First-principles data

Task: estimate the GGA-PBEsol result for Fe3InSn2 (P6/mmm, #191) (at 4 GPa).
Answer: lattice constant a 5.189 Å, lattice parameter c 4.298 Å, density ρ 8.611 g/cm^3, mean nearest-neighbor separation 2.603 Å, shortest bond length from In to its first coordination sphere 2.595 Å and longest In–X distance (X = first-shell neighbor) 2.595 Å

Task: estimate the r2SCAN meta-GGA result for CaBiS2Br (C2/m, #12).
Answer: lattice constant a 13.44 Å, unit cell dimension b 4.063 Å, lattice parameter c 10.13 Å, density ρ 4.721 g/cm^3, mean nearest-neighbor separation 2.718 Å and angle between the a and c axes of the conventional cell 90.42 degrees

Q: What does r2SCAN meta-GGA give for YInN2 (C2/m)?
A: The lattice constant a is 5.774 Å, the unit cell dimension b is 10.28 Å, the lattice parameter c is 5.826 Å, the density ρ is 7.023 g/cm^3, the mean nearest-neighbor separation is 2.333 Å and the angle between the a and c axes of the conventional cell is 108.1 degrees.

Q: What does r2SCAN meta-GGA give for Ga3AlP3As (Pmm2)?
A: The lattice constant a is 3.896 Å, the unit cell dimension b is 3.897 Å, the lattice parameter c is 11.01 Å, the density ρ is 4.012 g/cm^3 and the mean nearest-neighbor separation is 2.378 Å.

Q: What does HSE06+D3 give for AlAsSiS (P3m1, #156) (biaxially strained by -1% in the (0001) plane)?
A: The lattice constant a is 3.592 Å, the lattice parameter c is 8.073 Å, the density ρ is 2.984 g/cm^3, the mean nearest-neighbor separation is 2.327 Å, the shortest bond length from Al to its first coordination sphere is 2.302 Å and the longest Al–X distance (X = first-shell neighbor) is 2.428 Å.

Q: What does r2SCAN meta-GGA give for GeC (germanium carbide) (P3m1, #156) (at 10 GPa)?
A: The lattice constant a is 3.177 Å, the lattice parameter c is 13.01 Å, the density ρ is 6.179 g/cm^3, the mean nearest-neighbor separation is 1.946 Å, the shortest bond length from Ge to its first coordination sphere is 1.946 Å and the longest Ge–X distance (X = first-shell neighbor) is 1.955 Å.

Q: What does r2SCAN meta-GGA give for Sc2OS2 (P4/nmm) (+3.6% biaxial strain in the (001) plane)?
A: The lattice constant a is 3.761 Å, the lattice parameter c is 12.82 Å, the density ρ is 3.113 g/cm^3, the mean nearest-neighbor separation is 2.319 Å, the shortest bond length from S to its first coordination sphere is 2.342 Å and the longest S–X distance (X = first-shell neighbor) is 2.748 Å.

Q: What does GGA-PBEsol give for MnFe2MgN (P4/mmm, #123) (biaxially strained by +2% in the (001) plane)?
A: The lattice constant a is 3.858 Å, the lattice parameter c is 3.699 Å, the density ρ is 6.182 g/cm^3, the mean nearest-neighbor separation is 2.046 Å, the shortest bond length from Mg to its first coordination sphere is 2.672 Å and the longest Mg–X distance (X = first-shell neighbor) is 2.728 Å.

Task: estimate the GGA-PBEsol result for Eu (P63/mmc).
Answer: lattice constant a 3.800 Å, lattice parameter c 6.093 Å, density ρ 6.622 g/cm^3 and mean nearest-neighbor separation 3.754 Å
As measured, Eu (Im-3m) has a density of 5.26 g/cm³ (298 K).

Q: What does GGA-PBEsol give for NaHgSe (C2/m) (+1% uniaxial strain along [001])?
A: The lattice constant a is 7.295 Å, the unit cell dimension b is 5.355 Å, the lattice parameter c is 8.491 Å, the density ρ is 6.070 g/cm^3, the mean nearest-neighbor separation is 2.629 Å and the shortest bond length from Hg to its first coordination sphere is 2.511 Å.

Task: estimate the r2SCAN meta-GGA result for BaAu2AlSn (P4/nmm, #129) (at 2 GPa).
Answer: lattice constant a 4.746 Å, lattice parameter c 10.59 Å, density ρ 9.428 g/cm^3, mean nearest-neighbor separation 2.817 Å, shortest bond length from Au to its first coordination sphere 2.535 Å and longest Au–X distance (X = first-shell neighbor) 2.904 Å

Q: What does r2SCAN meta-GGA give for Si7GeSn6 (Imm2)?
A: The lattice constant a is 4.183 Å, the unit cell dimension b is 4.203 Å, the lattice parameter c is 41.71 Å, the density ρ is 4.444 g/cm^3, the mean nearest-neighbor separation is 2.538 Å and the shortest bond length from Ge to its first coordination sphere is 2.616 Å.